r²SCAN + one-dimensional multiphonon theory with HSE06 coupling predicts that a N–N defect pair (N_i–N_C) in 4H-CSi (on the quasi-cubic site of C, net spin 0 μB at charge +2 and 1 μB at charge +1) (remark: the pair isn't bound at some charges; such values missed their lab check badly, and real capture can be far faster) has a direct multiphonon hole capture cross-section at 300 K, charge state +1 of 4.9e-19 cm². r²SCAN + one-dimensional multiphonon theory with HSE06 coupling predicts that Fe on the La site in A-type La2O3 (net spin 6 μB at charge +3 and 7 μB at charge +2, in a metastable form at charge +3) (remark: the same atoms are lower as another defect; may be a broken-symmetry spin state; the spin is unsure; a lower electronic state was found; the host also self-traps holes; from an extrapolated curve; such values missed their lab check badly, and real capture can be far faster) has a direct multiphonon hole capture cross-section at 300 K, charge state +2 of 1.7e-20 cm². HISS + one-dimensional multiphonon theory with HSE06 coupling gives Os on the Ti site in tetragonal O3SrTi (I4/mcm) (net spin 2 μB at charge 0 and 1 μB at charge -1) (remark: depends on the cell's size; may include a distortion of the host itself; such values missed their lab check badly, and real capture can be far faster) a direct non-radiative multiphonon capture cross-section for electrons at 300 K, defect initially in charge state 0 of 7.1e-15 cm². r²SCAN + one-dimensional multiphonon theory with HSE06 coupling predicts that P on Si's site next to a vacancy of Si in zinc-blende SiGe (F-43m) (an ordered alloy, net spin 0 μB at charge +1 and 1 μB at charge 0) (remark: the same atoms are lower as another defect; the spin is unsure; such values missed their lab check badly, and real capture can be far faster) has a direct multiphonon hole capture cross-section at 300 K, charge state 0 of 1.3e-14 cm². DD-r²SCAN + one-dimensional multiphonon theory with HSE06 coupling gives Sn on Ga's site next to interstitial H in wurtzite GaN (P63mc) (net spin 1 μB at charge +1 and 0 μB at charge 0, in a metastable form at charge 0) (remark: one charge is never the lowest (negative U); near or past the s-wave limit, so it only shows fast capture; such values missed their lab check badly, and real capture can be far faster) a direct non-radiative multiphonon capture cross-section for electrons at 300 K, defect initially in charge state +1 of 1.5e-13 cm². r²SCAN + one-dimensional multiphonon theory with HSE06 coupling predicts that interstitial O in monoclinic ZrO2 (P21/c) (net spin 0 μB at charge 0 and 1 μB at charge -1) (remark: a lower electronic state was found; one charge is never the lowest (negative U); one vibration describes it poorly; from an extrapolated curve; such values missed their lab check badly, and real capture can be far faster) has a direct non-radiative multiphonon capture cross-section for electrons at 300 K, defect initially in charge state 0 of 2.8e-16 cm². HISS + one-dimensional multiphonon theory with HSE06 coupling predicts that F on the O site in rutile (O2Ti) (net spin 0 μB at charge +1 and 1 μB at charge 0) (remark: depends on the cell's size; from an extrapolated curve; other routes probably dominate; such values missed their lab check badly, and real capture can be far faster) has a direct non-radiative multiphonon capture cross-section for electrons at 300 K, defect initially in charge state +1 of 4.3e-16 cm². HISS + one-dimensional multiphonon theory with HSE06 coupling predicts that a vacancy–Hf defect pair (V_O–Hf_In) in bixbyite In2O3 (on the In site with 6 O neighbours at a mean 2.19 Å, net spin 1 μB at charge +2 and 0 μB at charge +1) (remark: the pair isn't bound at some charges; from an extrapolated curve; near or past the s-wave limit, so it only shows fast capture; such values missed their lab check badly, and real capture can be far faster) has a direct non-radiative multiphonon capture cross-section for electrons at 300 K, defect initially in charge state +2 of 8.6e-12 cm². HSE06 + one-dimensional multiphonon theory gives a vacancy–Zn defect pair (V_As–Zn_Ga) in cubic AsGa (net spin 0 μB at charge 0 and 1 μB at charge -1, in a metastable form at charge 0) (remark: one charge is never the lowest (negative U); one vibration describes it poorly; such values missed their lab check badly, and real capture can be far faster) a direct non-radiative multiphonon capture cross-section for electrons at 300 K, defect initially in charge state 0 of 9e-16 cm², a direct non-radiative multiphonon capture cross-section for electrons at 150 K, defect initially in charge state 0 of 6e-16 cm², a direct non-radiative multiphonon capture cross-section for electrons at 450 K, defect initially in charge state 0 of 8.8e-16 cm², a Cn (300 K, direct multiphonon capture, defect charge q = 0 before capture) of 4.3e-08 cm³/s and an activation energy of the electron capture cross-section near 300 K, charge state 0 of 0.00 eV. r²SCAN + one-dimensional multiphonon theory with HSE06 coupling gives Ni on Sn's site in rutile SnO2 (P42/mnm) (net spin 0 μB at charge 0 and 1 μB at charge -1, in a metastable form at charge -1) (remark: depends on where the coupling is taken; such values missed their lab check badly, and real capture can be far faster) a direct non-radiative multiphonon capture cross-section for electrons at 300 K, defect initially in charge state 0 of 1.3e-16 cm². DD-r²SCAN + one-dimensional multiphonon theory with HSE06 coupling predicts that a vacancy–Si defect pair (V_Ga–Si_Ga) in GaInO4Zn (P2/m) (with its cations ordered, net spin 1 μB at charge +1 and 0 μB at charge 0) (remark: one charge is never the lowest (negative U); other routes probably dominate; such values missed their lab check badly, and real capture can be far faster) has a direct non-radiative multiphonon capture cross-section for electrons at 300 K, defect initially in charge state +1 of 5.8e-17 cm². DD-r²SCAN + one-dimensional multiphonon theory with HSE06 coupling gives As on Si's site next to interstitial Si in diamond cubic Si (Fd-3m) (net spin 1 μB at charge +2 and 0 μB at charge +1, in a metastable form at charge +1) (remark: one charge is never the lowest (negative U); it has rearranged away from the named sites; the pair isn't bound at some charges; from an extrapolated curve; such values missed their lab check badly, and real capture can be far faster) a direct multiphonon hole capture cross-section at 300 K, charge state +1 of 7.2e-17 cm². HISS + one-dimensional multiphonon theory with HSE06 coupling gives Y on Zr's site next to interstitial H in HfZrO4 (Pc) (net spin 1 μB at charge -1 and 0 μB at charge -2, in a metastable form at charge -1) (remark: one charge is never the lowest (negative U); such values missed their lab check badly, and real capture can be far faster) a direct non-radiative multiphonon capture cross-section for electrons at 300 K, defect initially in charge state -1 of 1.2e-18 cm². HISS + one-dimensional multiphonon theory with HSE06 coupling predicts that a F–Ca defect pair (F_i–Ca_Hf) in monoclinic HfO2 (net spin 1 μB at charge -2 and 0 μB at charge -3, in a metastable form at charge -2) (remark: one charge is never the lowest (negative U); the host also self-traps holes; from an extrapolated curve; near or past the s-wave limit, so it only shows fast capture; such values missed their lab check badly, and real capture can be far faster) has a direct multiphonon hole capture cross-section at 300 K, charge state -3 of 3.3e-14 cm². DD-r²SCAN + one-dimensional multiphonon theory with HSE06 coupling gives interstitial F in α-quartz SiO2 (P3221) (net spin 1 μB at charge 0 and 0 μB at charge -1) (remark: from an extrapolated curve; depends on where the coupling is taken; such values missed their lab check badly, and real capture can be far faster) a direct multiphonon hole capture cross-section at 300 K, charge state -1 of 1.6e-19 cm². HISS + one-dimensional multiphonon theory with HSE06 coupling predicts that antisite Al on the As sublattice in cubic AlAs (net spin 3 μB at charge +1 and 2 μB at charge 0) (remark: the carrier changes its orbital on the way; such values missed their lab check badly, and real capture can be far faster) has a direct multiphonon hole capture cross-section at 300 K, charge state 0 of 6.4e-19 cm². DD-r²SCAN + one-dimensional multiphonon theory with HSE06 coupling predicts that a H interstitial in zinc blende SZn (net spin 0 μB at charge +1 and 1 μB at charge 0) (remark: a lower electronic state was found; one charge is never the lowest (negative U); one vibration describes it poorly; such values missed their lab check badly, and real capture can be far faster) has a direct multiphonon hole capture cross-section at 300 K, charge state 0 of 3.4e-17 cm². HSE06 + one-dimensional multiphonon theory predicts that Na on the Al site in wurtzite AlN (net spin 3 μB at charge +1 and 2 μB at charge 0) (remark: the spin is unsure; depends on where the coupling is taken; such values missed their lab check badly, and real capture can be far faster) has a direct multiphonon hole capture cross-section at 300 K, charge state 0 of 1.1e-15 cm², a direct multiphonon hole capture cross-section at 150 K, charge state 0 of 1.4e-15 cm², a direct multiphonon hole capture cross-section at 450 K, charge state 0 of 1e-15 cm², a hole capture coefficient Cp at 300 K by direct multiphonon capture, initial charge state 0 of 1e-08 cm³/s and a local Arrhenius activation energy of the cross-section for capturing a hole at charge 0, near 300 K of -0.01 eV. HISS + one-dimensional multiphonon theory with HSE06 coupling gives Al on Si's site next to Si on N's site in β-Si3N4 (P63/m) (on the N site with 3 Si neighbours at a mean 1.73 Å, net spin 0 μB at charge +2 and 1 μB at charge +1) (remark: it has rearranged away from the named sites; one charge is never the lowest (negative U); such values missed their lab check badly, and real capture can be far faster) a direct multiphonon hole capture cross-section at 300 K, charge state +1 of 2.1e-19 cm². HSE06 + one-dimensional multiphonon theory gives Pt on Al's site in alpha-Al2O3 (R-3c) (net spin 0 μB at charge +1 and 1 μB at charge 0) (remark: from an extrapolated curve; other routes probably dominate; such values missed their lab check badly, and real capture can be far faster) a direct non-radiative multiphonon capture cross-section for electrons at 300 K, defect initially in charge state +1 of 1.5e-19 cm², a direct non-radiative multiphonon capture cross-section for electrons at 150 K, defect initially in charge state +1 of 1.3e-19 cm², a direct non-radiative multiphonon capture cross-section for electrons at 450 K, defect initially in charge state +1 of 4.2e-19 cm², a Cn (300 K, direct multiphonon capture, defect charge q = +1 before capture) of 2.9e-12 cm³/s and an activation energy of the electron capture cross-section near 300 K, charge state +1 of 0.04 eV. DD-r²SCAN + one-dimensional multiphonon theory with HSE06 coupling gives Bi on Y's site in cubic Y2O3 (Ia-3) (on the Y site with 6 O neighbours at a mean 2.28 Å, net spin 1 μB at charge -1 and 0 μB at charge -2, in a metastable form at charge -1) (remark: one charge is never the lowest (negative U); other routes probably dominate; such values missed their lab check badly, and real capture can be far faster) a direct non-radiative multiphonon capture cross-section for electrons at 300 K, defect initially in charge state -1 of 3.1e-18 cm². HSE06 + one-dimensional multiphonon theory gives C on the B site in h-BN (net spin 1 μB at charge 0 and 0 μB at charge -1) (remark: such values missed their lab check badly, and real capture can be far faster) a direct non-radiative multiphonon capture cross-section for electrons at 300 K, defect initially in charge state 0 of 2.2e-15 cm², a direct non-radiative multiphonon capture cross-section for electrons at 150 K, defect initially in charge state 0 of 1.1e-15 cm², a direct non-radiative multiphonon capture cross-section for electrons at 450 K, defect initially in charge state 0 of 3e-15 cm², a Cn (300 K, direct multiphonon capture, defect charge q = 0 before capture) of 2.4e-08 cm³/s and an activation energy of the electron capture cross-section near 300 K, charge state 0 of 0.02 eV. HSE06 + one-dimensional multiphonon theory gives Bi on the Ga site in β-Ga2O3 (C2/m) (on the Ga site with 6 O neighbours at a mean 2.00 Å, net spin 1 μB at charge +1 and 0 μB at charge 0) (remark: the host also self-traps holes; such values missed their lab check badly, and real capture can be far faster) a direct multiphonon hole capture cross-section at 300 K, charge state 0 of 1.5e-20 cm², a direct multiphonon hole capture cross-section at 150 K, charge state 0 of 6.4e-21 cm², a direct multiphonon hole capture cross-section at 450 K, charge state 0 of 4.8e-20 cm², a hole capture coefficient Cp at 300 K by direct multiphonon capture, initial charge state 0 of 9.1e-14 cm³/s and a local Arrhenius activation energy of the cross-section for capturing a hole at charge 0, near 300 K of 0.06 eV. DD-r²SCAN + one-dimensional multiphonon theory with HSE06 coupling predicts that C on Ge's site next to N on Ge's site in diamond-cubic Ge (Fd-3m) (net spin 0 μB at charge -1 and 1 μB at charge -2, in a metastable form at charge -1) (remark: it has rearranged away from the named sites; one charge is never the lowest (negative U); depends on the cell's size; from an extrapolated curve; other routes probably dominate; such values missed their lab check badly, and real capture can be far faster) has a direct non-radiative multiphonon capture cross-section for electrons at 300 K, defect initially in charge state -1 of 1.7e-18 cm². DD-r²SCAN + one-dimensional multiphonon theory with HSE06 coupling predicts that a H interstitial in MgO (Fm-3m) (net spin 0 μB at charge +1 and 1 μB at charge 0) (remark: one charge is never the lowest (negative U); one vibration describes it poorly; from an extrapolated curve; other routes probably dominate; such values missed their lab check badly, and real capture can be far faster) has a direct non-radiative multiphonon capture cross-section for electrons at 300 K, defect initially in charge state +1 of 2.8e-15 cm².